{"compound": "solid Hf(C9H18NO)3(NMe2) (C9H18NO has SMILES CC(C)(C)N=C([O-])C(C)(C)C)", "system": "hypothetical molecular crystal isostructural with the Zr analogue, space group P21/c, 4 f.u. per primitive cell, ordered approximation to a disordered crystal", "method": "rev-vdW-DF2", "remark": "this method missed its lab check on differences between like compounds; this functional's sublimation energies depend on the pseudopotentials", "static sublimation energy (no vibrations) [kJ/mol]": 157.4, "sublimation enthalpy at 298 K (estimated as the static energy minus 2RT) [kJ/mol]": 152.5, "energy to separate the crystal into unrelaxed molecules [kJ/mol]": 170.2, "energy change of a free molecule on relaxing from its shape in the crystal [kJ/mol]": -12.8}